First-principles data

scheelite erbium vanadate, (0 0 1) surface, t_film = 5.5 Å | PBEsol | largest local spin magnetic moment μ_spin 2.853 Bohr magnetons
Mn3FeP2 [Pmc21], neutral P vacancy (site 1 of 2), 24-atom cell | PBEsol (remark: doubtful) | mean radial shift ⟨Δr⟩ of the defect's first neighbours (negative if inward) -0.130 Å | maximum atomic displacement in the host lattice 1.397 Å
monoclinic BiTeO₃I [P2₁/c], Pb_Bi defect, substitution level 1/4 | SCAN+rVV10 (remark: doubtful: it includes the strain energy of another functional's geometry) | energy of substitution 0.76 eV
tetragonal Zr₅Zn [P4/mmm], (1 1 0) surface, t_film = 4.5 Å | PBEsol | surface formation energy 1.58 J m-2
orthorhombic copper germanium selenide [Cmc2₁], Cl_Se defect (next to 3 Cu and 1 Ge), substitution level 1/18 | HSE06 | calculated widest gap in the density of states around EF 0.713 eV | calculated HOMO-LUMO gap 0.000 eV; vs experiment: undoped Cu2GeSe3 (monoclinic): band gap 0.78 eV
trigonal Mn₂Ga₂Se₅ [P3̄m1] | r2SCAN (remark: not the ground state; doubtful) | spin polarization P close to the Fermi level 70.24 %
monoclinic K₂CdCl₄ [C2/m], (1 0 0) surface, t_film = 22.9 Å | LDA | electron affinity (EA) 2.95 eV
rhombohedral Ti₂PbN [R3̄m] | r2SCAN | cell parameter a 3.224 Å | c 20.41 Å | theoretical density 8.595 g/cm^3 | avg. NN distance rNN 2.342 Å | average distance d_avg from Pb to the 12 nearest atoms 3.137 Å
cementite-type Cr₃C, (0 1 0) surface, t_film = 13.2 Å | PBEsol | calculated band gap 0.00 eV
cubic HgPb₃Te₄ [Pm3̄m] | r2SCAN (remark: doubtful) | average DOS within approximately ±0.4 eV of the Fermi level 0.395 states/eV per atom
monoclinic lanthanum orthoantimonate [C2/c], F_O defect (4-fold site), substitution level 1/16 | PBEsol | cell parameter a 7.300 Å | b-axis lattice constant 11.45 Å | c 5.173 Å | average of the 2 shortest interatomic distances from the doping site 2.378 Å | lattice volume change on a per-atom basis 2.663 %
tetragonal RhAu₄ [I4/m], (1 1 0) surface, t_film = 13.5 Å | PBEsol | surface formation energy 1.48 J m-2
trigonal NbW₃Se₅Te₃ [P3m1], Wᵢ⁰ defect, supercell of 36 atoms | HSEsol | average DOS within approximately ±0.4 eV of the Fermi level 0.121 states/eV per atom
orthorhombic Cs₂Ag₂HfSe₄ [C222], v_Hf⁰ defect, supercell of 36 atoms | HSE06 | calculated widest gap in the density of states around EF 1.699 eV | calculated HOMO-LUMO gap 0.647 eV | net spin magnetization integrated over the cell 2 Bohr magnetons | largest local spin magnetic moment μ_spin 0.277 Bohr magnetons
hexagonal trinickel nitride [P6₃22], Mn_Ni defect, substitution level 1/18 | r2SCAN | average DOS within approximately ±0.4 eV of the Fermi level 0.631 states/eV per atom | spin polarization P close to the Fermi level -5.47 % | net spin magnetization integrated over the cell 3.562 Bohr magnetons | largest local spin magnetic moment μ_spin 3.063 Bohr magnetons
tetragonal Rh₄Ni [I4/m] | SevenNet-l3i5 (machine-learned potential) | single-crystal elastic constant C44 141.7 GPa | Poisson's ratio νH in the Hill approximation 0.337 | longitudinal sound speed in the polycrystalline material 5.843 km/s | transverse acoustic velocity vT in polycrystalline form 2.898 km/s | Debye temperature derived from elastic moduli 404.5 K
orthorhombic CsAg₂Br₂Cl [Ama2] | r2SCAN | average distance d_avg from Cl to the 2 nearest atoms 2.532 Å
CoRh3Pt2Al8 [Cm] | SevenNet-l3i5 (machine-learned potential) | enthalpy of formation -0.89 eV per atom
CsLiCl2 [P4/nmm], (100) surface, 12.1 Å film | PBEsol+D3 | electron affinity (EA) 1.40 eV
rhombohedral Y₈Sb₃PTe₄ [R3̄m], Sb_Y⁰ defect (next to 3 Sb and 3 Te), 32-atom supercell, elemental reference states | r2SCAN | formation energy 3.67 eV
triclinic SnGe₅SeTe₅ [P1], Sb_Sn defect, substitution level 1/4 | BLYP (remark: doubtful: it includes the strain energy of another functional's geometry) | energy of substitution 1.26 eV
triclinic ordered GeS₀.₄Se₀.₂Te₀.₄ [P1] | PBEsol | calculated HOMO-LUMO gap 0.000 eV
hexagonal ScNi₂Sb [P6₃/mmc] | r²SCAN+rVV10 | average DOS within approximately ±0.2 eV of the Fermi level 0.638 states/eV per atom
orthorhombic CoFeNiO₄ [Imma], Mn_Ni defect, substitution level 1/4 | HISS | net spin magnetization integrated over the cell 27 Bohr magnetons | largest local spin magnetic moment μ_spin 4.029 Bohr magnetons
tetragonal Nb₂WCo₉ [P4/mmm] | vdW-DF3-opt2 | average DOS within approximately ±0.4 eV of the Fermi level 0.928 states/eV per atom
triclinic ScCu₅Ga₆Si [P1], middle pair | HSEsol | average DOS within approximately ±0.4 eV of the Fermi level 0.213 states/eV per atom
trigonal ordered PtS₀.₇₅Te₁.₂₅ [P3m1] | r²SCAN+D3(BJ) (remark: doubtful) | c 20.48 Å
tetragonal RbCl₂F [P4/mmm] | WC | me* 0.45 m_e
Fe3Co3Ni [I4mm], (110) surface, 6.9 Å film | r²SCAN+rVV10 | workfunction 4.52 eV
orthorhombic HfMoN₂ [Pnma] | r2SCAN | average DOS within approximately ±0.4 eV of the Fermi level 0.253 states/eV per atom
triclinic SrMgHfZrSb₄ [P1̄] | HSE06 (remark: doubtful: it includes the strain energy of another functional's geometry) | enthalpy of formation -0.67 eV per atom
monoclinic Sr₂HfPbO₆ [P2₁/c], N_O defect (site 2 of 3), substitution level 1/24 | PBEsol | net spin magnetization integrated over the cell 1 Bohr magnetons | largest local spin magnetic moment μ_spin 0.667 Bohr magnetons